Simulation summary

compound  system  theory  Au–ligand bond length (C donor) [Å]  d(Au–OH2) [Å]
water-solvated [Au(C5H7O2)(H2O)] complex  linear, singlet, ligand bound by 1 C; ligand, in any protonation state: acetylacetonate  B3LYP-D4/C-PCM with no outer waters  2.084  2.163